Calculated properties

## corundum (aluminium oxide), Cr-on-Al substitution, spin state with total moment 4 μB for defect charge -1 and 5 μB for defect charge -2
HISS results
remark: such values missed their lab check
PL FWHM (0 K, hole capture, initial charge -2): 0.66 eV

## gaseous AsN, name: arsenic mononitride
ωB97X-D3(BJ) results
ZPE: 0.075 eV
harmonic wavenumber (ω_e): 1210 cm^-1

## wurtzite Al0.67Sc0.33N containing 8.33 at.% yttrium relative to total cations, zero stress, one Al28Sc16Y4N48 SQS supercell, best unconstrained minimum-energy path found for switching 48 f.u.
DFT (PBEsol) results
remark: not checked against measurements
energy barrier for polarization reversal: 54.4 meV per formula unit

## bare Cu(111) slab, N atom (bonded to O, and to 3 Cu of the surface) of intact adsorbed NO, θ = 1.14 nm⁻²
PBEsol ΔSCF on r2SCAN+rVV10 geometries results
binding energy E_b of the nitrogen 1s level with respect to the Fermi energy after calibration to one experimental line: 399.55 eV

## 4H-carborundum, interstitial Si, 4H polytype, charge state +4, C_3v symmetry
DFT (r2SCAN) results
interatomic distance d_Si–C from the defect Si, averaged over 4 adjacent C atoms: 1.825 Å
total spin moment m_spin: 0 Bohr magnetons

## vacuum-separated HfO2 (011) slab containing 8 cation planes and constructed from the non-centrosymmetric orthorhombic structure (space group Pca2_1), polar c axis, coverage of 4 H2O per 37 Å² on each face
r2SCAN+rVV10 results
remark: this method missed its lab check; includes the effect of the field from its faces' net charge; rough, as the bare film leaves this phase
ΔE_ads per H2O vs. the bare slab (exothermic if negative): -1.212 eV

## interstitial H near the interface of SiO2 on the polar faces of 4H-SiC, 1.0 Å into the 4H-SiC from interface 1, the Si face, (0001), of 4H-SiC against SiO2, bonded to 1 C + 1 Si at charge +1, bonded to 3 Si at charge -1
hybrid DFT (HSE06) results
remark: one site in one model; shallow levels aren't counted; its depth differs with its charge
q(E_F = E_VBM), 4H-SiC: 1 e
stable charge state for E_F at the 4H-SiC conduction band minimum: -1 e

## amorphous SiO2, one He atom, at one cell's lowest site, centred 3.05 Å from the nearest atom of the undisturbed glass, closest contact He to O 3.06 Å
r2SCAN on r2SCAN+rVV10 geometries results
remark: not checked against measurements; a learned potential made the glass
binding energy of the dissolved species in the host (free gas as zero, negative if bound): -0.01 eV

## single Mo adatom on bare CoSi2(111), ending in a Si-Co-Si trilayer
RPBE results
remark: the same calculation in r2SCAN+rVV10 missed its lab check on metal adatoms
adsorption energy relative to the free atom (negative = bound): -5.489 eV

## Mo(110) (clean surface), inhibitor layer of octylphosphonic acid (bound by OctPO3H2 → PC8H18O3* + ½ H2), 0.7 molecules per nm² in a 1.54 nm² surface cell
r2SCAN+rVV10 results
electronic work function (eWF): 3.86 eV

## InGaZnO4 (P2/m), Co on Ga's site, with its cations ordered, net spin 3 μB at charge +1 and 4 μB at charge 0
DFT (r2SCAN) results
remark: the spin is unsure; a lower electronic state was found; such energies were too low in their lab check
vertical emission energy for radiative electron capture at charge state +1: 0.69 eV
vertical hole photoionization energy of the defect in charge state +1: 1.10 eV

## fluorinated wz-ZnO(10-10), 11.9 F nm⁻², ligand transfer F* + TiCl4 → Cl* + TiFCl3, which hands Cl to a top Zn atom (originally bonded to 4 F and 1 O), 1.34 nm² supercell
RPBE//r2SCAN+rVV10 results
remark: r2SCAN+rVV10 missed its lab check on barriers; a higher saddle may lie on the way; a ligand has nearly transferred in the adsorbed state; a lower path may exist; includes a rearrangement after desorption; the barrier may be largely the molecule's release from another site; the saddle covers only part of the step; the surface is metastable, as it has a lower form
maximum energy climb along the path through desorption, from any state to a later one: 1.25 eV